## Ga2O3 in the amorphous phase, Ga atom (bonded to 4 O; 2.84 Å from the defect) at interstitial H (charge -1; as a hydroxyl; nearest metals Ga at 2.4 Å, Ga at 2.6 Å, Ga at 2.8 Å, Ga at 2.8 Å and Ga at 2.9 Å)
LAK on r2SCAN geometries results
remark: such values missed their lab check; a learned potential made the glass; metals trap two of the electrons; the sign means little, as η is near 1
⁷¹Ga quadrupolar coupling constant C_Q: 18.5 MHz